B2 AlRh (Pm-3m, cubic), on the lattice of FeRh by DFT-PBE => Poisson's ratio (Hill) 0.298, polycrystalline P-wave velocity 6.236 km/s, shear sound speed (polycrystalline) 3.345 km/s, elastic-constant Debye temperature TD 465.6 K